First-principles data

Sc-Ir compound Sc$_4$Ir$_3$ (R-3m)
functional: rev-vdW-DF2
remark: doubtful: it includes the strain energy of another functional's geometry
ΔE$_f$: -0.92 eV per atom

As6 Cd3 Sb2 Sn4 Zn1 (P1)
functional: DFT (r2SCAN)
ΔE$_f$: -0.17 eV per atom

Be2 Cd5 S4 Te4 Zn1 (Cm)
functional: PET-OMAD-S+D3(BJ) (machine-learned potential)
ΔE$_f$: -0.49 eV per atom

Ag1 Ba1 Sb1 Se3 (P2$_1$/m)
functional: hybrid DFT (HSE06)
remark: doubtful: it includes the strain energy of another functional's geometry
ΔE$_f$: -0.91 eV per atom

K$_2$LiSb (potassium lithium antimonide) (Cmcm)
functional: hybrid DFT (HSE06)
ΔE$_f$: -0.55 eV per atom

Nb-W-Mo compound Nb$_3$W$_2$Mo$_2$ (R-3m)
functional: DFT-PBEsol
ΔE$_f$: -0.09 eV per atom

V-Mo-Fe compound V$_5$MoFe$_4$ (P4/mmm)
functional: vdW-DF2
remark: doubtful: it includes the strain energy of another functional's geometry
ΔE$_f$: -0.11 eV per atom

Ca-Pt-Au compound Ca$_3$Pt$_2$Au (Cmmm)
functional: DFT-PBEsol
ΔE$_f$: -0.79 eV per atom

Sc-Pt-Ni compound Sc$_5$PtNi$_4$ (P4/mmm)
functional: WC
remark: doubtful: it includes the strain energy of another functional's geometry
ΔE$_f$: -0.65 eV per atom

At2 Pb1 (P6$_3$mc)
functional: DFT-PBEsol
remark: doubtful: it includes the strain energy of another functional's geometry
ΔE$_f$: -0.67 eV per atom

La$_3$YAg$_4$O$_4$ (lanthanum yttrium silver oxide) (I4mm)
functional: DFT-PBEsol
ΔE$_f$: -2.03 eV per atom

Ba$_2$ScBiO$_6$ (barium scandium bismuth oxide) (R-3)
functional: DFT (LDA)
remark: doubtful: it includes the strain energy of another functional's geometry
ΔE$_f$: -2.80 eV per atom

Bi1 Sb1 Sc2 Te6 (Pm), atomically thin sheet, 1 layer
functional: DFT (LDA)
remark: doubtful: it includes the strain energy of another functional's geometry
ΔE$_f$: -0.60 eV per atom

silver tetraiodomercurate(II) (I-42m)
functional: hybrid DFT (HSE06)
ΔE$_f$: -0.50 eV per atom

YAM (yttrium aluminium monoclinic)
functional: MACE-MPA-0+D3(BJ) (machine-learned potential)
ΔE$_f$: -3.62 eV per atom

Ca1 O7 Si2 Zr1 (C2)
functional: MACE-MPA-0 (machine-learned potential)
ΔE$_f$: -3.23 eV per atom